DFT results

Compound; System; Functional; Remark; Nuclear quadrupole coupling constant C_Q of ¹⁷O [MHz]
amorphous InGaZnO4 (cooled at 3 K/ps); "O atom (bonded to 1 In, 1 Ga and 2 Zn; 3.90 Å from the defect) at an O vacancy holding one H (charge -1; as H on metal; the missing O was bonded to 3 Ga; nearest metals Ga at 1.9 Å, Ga at 2.4 Å, Ga at 2.5 Å, Ga at 2.7 Å and Zn at 3.4 Å)"; HSE06 on r²SCAN geometries; "such values missed their lab check; a learned potential made the glass; it may ionize in a larger cell; metals trap two of the electrons, and in HSE06 such forms are almost never as stable as charge +1"; -2.47